DFT results

AlN, Ga-Li pair (Ga$_{\mathrm{Al}}$–Li$_{\mathrm{Al}}$), charge +1, spin 3/2, about Cs symmetry, nucleus: N with 2 Al at 1.89 Å, 1 Ga at 1.96 Å and 1 Li at 2.08 Å, 3.48 Å from the atom with the most spin / HSE06 / smallest-magnitude principal value of the ¹⁴N hyperfine tensor: -4.25 MHz / intermediate-magnitude principal value of the ¹⁴N hyperfine tensor: -4.32 MHz / largest-magnitude principal component of the nitrogen-14 hyperfine interaction: 28.7 MHz / core-polarization contribution to the ¹⁴N isotropic hyperfine coupling constant: -11.1 MHz
Si$_{2}$N$_{2}$O (space group Cmc2$_{1}$), P-P pair (P$_{\mathrm{Si}}$–P$_{\mathrm{Si}}$), charge +1, spin 1/2, about C1 symmetry, nucleus: N with 1 P at 1.67 Å and 2 Si at 1.75 to 1.76 Å, 1.67 Å from the atom with the most spin / HSE06 (remark: this charge is never the stable one) / smallest-magnitude principal value of the ¹⁴N hyperfine tensor: 21.5 MHz / intermediate-magnitude principal value of the ¹⁴N hyperfine tensor: 21.9 MHz / largest-magnitude principal component of the nitrogen-14 hyperfine interaction: 35.1 MHz / core-polarization contribution to the ¹⁴N isotropic hyperfine coupling constant: -3.85 MHz